DFT results

| Compound | Space group | Case | Functional | Remark | Result |
|---|---|---|---|---|---|
| Y5S6 | C2/m | - | MACE-MPA-0 (machine-learned potential) | - | cell volume per atom 23.0 Å³/atom |
| RbCu2I3(001) slab | Pnma, no. 62 | 16.6 Å thick film | GGA-PBEsol | - | VBM depth below vacuum 5.14 eV |
| Sb2Sc2Se3Te3 | Cm, no. 8 | - | HSE06+D3 | - | cell volume per atom 27.6 Å³/atom |
| TiNb2WC2 | Pm | Si substituting for C (next to 5 Nb and 1 Ti), 1 in 8 | r²SCAN | - | lattice parameter a 4.890 Å; unit-cell parameter b 3.121 Å; lattice constant c 10.87 Å; mean dopant–neighbour distance over the 6 closest atoms 2.374 Å; volumetric strain based on volume per atom 3.822 % |
| ZrRuIn | - | (010) film, about 12 Å thick ({001} on the underlying tetragonal axes) | GGA-PBEsol | - | lattice parameter a 4.317 Å; unit-cell parameter b 4.386 Å; mean nearest-neighbour (NN) spacing 2.721 Å; geometric thickness (center to center of the outermost atoms) 9.449 Å |
| Cu2SiTe4 | I-42m | - | GGA-PBEsol | - | E_f -0.01 eV atom⁻¹ |
| MnRuIrGa | R3m, no. 160 | neutral manganese vacancy (V(Mn)), 32 atoms/cell | PBEsol+DMFT | - | max. long-lived d moment (PM state) 3.179 μ_B; largest instantaneous d-shell moment m_inst 3.430 μ_B |
| SrIrZn2 | P63/mmc, no. 194 | substitutional gold impurity at the zinc site (Au(Zn)), substituted fraction x = 1/16 | optPBE-vdW | - | DOS within ~0.4 eV of EF 0.501 states/eV per atom |
| Cu3AgMo2Te8 | F222, no. 22 | - | r2SCAN+rVV10 | - | cell volume per atom 29.2 Å³/atom |
| orange HgI2 | I41/amd, no. 141 | two-dimensional crystal, 2L | DFT-LDA | - | harmonic average of the effective mass of holes over crystal directions 0.897 mₑ |
| TiNb3C2P2 | P3m1, no. 156 | substitutional bismuth impurity at the phosphorus site (Bi(P)) (next to 3 Nb and 3 Ti), substituted fraction x = 1/8 | rev-vdW-DF2 | - | DOS within ~0.4 eV of EF 0.304 states/eV per atom |
| Ca2RuPt3Si4 | P-4m2, no. 115 | neutral platinum vacancy (V(Pt)) (4-fold site), 40 atoms/cell | HISS | - | DOS within ~0.4 eV of EF 0.325 states/eV per atom |
| β-TaNO | P21/c | Zn substituting for Ta, 1 in 8 | r2SCAN+D3(BJ) | - | energy of substitution 8.18 eV |
| Ta2Ru5Rh | Amm2, no. 38 | - | HSEsol | - | calculated energy gap 0.00 eV |
| Sr4HfO6 | R-3c, no. 167 | neutral strontium vacancy (V(Sr)) (6-fold site), supercell size: 44 atoms, reference: pure elements | GGA-PBEsol | - | ΔEf 6.51 eV |
| BaVNiAs2(100) slab | I-4m2, no. 119 | 4.0 Å thick film | r²SCAN | - | largest on-site spin moment 1.445 μ_B |
| HfZrSn2S8 | - | (100) thin film, t ≈ 12 Å, outermost S atoms replaced with Te | HISS | - | calculated energy gap 0.89 eV |
| V4MoIr5(110) slab | P4/mmm, no. 123 | 3.9 Å thick film | r²SCAN | doubtful | DOS within ~0.2 eV of EF 1.102 states/eV per atom |
| Y2GeCl2 | R-3m | sheet, 2 layers | r2SCAN+D3(BJ) | - | calculated minimum direct band gap 0.797 eV |
| In3AlNP3 | R3m, no. 160 | neutral phosphorus vacancy (V(P)) (site 2 of 6), 48 atoms/cell | r²SCAN | - | mean outward displacement of first-shell atoms from the defect site -0.128 Å; largest host-atom relaxation distance 0.686 Å |
| NiAuIn2(10-10) slab | P-3m1, no. 164 | 7.2 Å thick film | HSE | doubtful | DOS within ~0.2 eV of EF 0.379 states/eV per atom |
| HfZrTaSi6 | P2, no. 3 | neutral antisite hafnium on the tantalum sublattice (Hf(Ta)), 36 atoms/cell | TASK | - | DOS within ~0.4 eV of EF 0.258 states/eV per atom |
| BaTiAs2O8 | P-3 | Ge substituting for As, 1 in 6 | GGA-PBEsol | - | total magnetization of the cell 1 μ_B; largest on-site spin moment 0.388 μ_B |
| YRhBC | P4/nmm, no. 129 | substitutional silicon impurity at the carbon site (Si(C)), substituted fraction x = 1/8 | TM | - | DOS within ~0.4 eV of EF 0.334 states/eV per atom |
| Hf6In2N | P-3m1 | (10-10) surface, 10.8 Å film | rev-vdW-DF2 | - | DOS within ~0.2 eV of EF 1.040 states/eV per atom |
| IrCo3Ni | Cm, no. 8 | - | DFT-LDA | - | DOS within ~0.4 eV of EF 1.411 states/eV per atom; spin polarization near the Fermi level -35.64 %; largest on-site spin moment 1.657 μ_B |
| Cd6SSe5(10-10) slab | P31m, no. 157 | 12.8 Å thick film | HSE | - | E_vac − E_CBM 4.17 eV |
| V2MoO6(001) slab | P42/mnm, no. 136 | 8.2 Å thick film | r²SCAN | - | work function Φ 4.29 eV |
| SnGe5Si2 | Pm, no. 6 | neutral antisite silicon on the tin sublattice (Si(Sn)), supercell size: 32 atoms, reference: pure elements | TPSS | doubtful: it includes the strain energy of another functional's geometry | ΔEf -0.48 eV |
| B3N2P | I-4m2 | (100) surface, 5.5 Å film | rev-vdW-DF2 | - | E_vac − E_CBM 4.48 eV |
| Ge3Sb2Se3Te3 | P1, no. 1 | neutral tellurium vacancy (V(Te)) (next to 6 Sb), supercell size: 33 atoms, reference: pure elements | MACE-MPA-0 (machine-learned potential) | doubtful: it includes the strain energy of another functional's geometry | ΔEf 1.38 eV |
| Ga4TaNb3O16 | C2, no. 5 | - | GGA-PBEsol | - | mixing energy relative to GaTaO4 and GaNbO4 in the P2/c structure -0.159 meV/atom |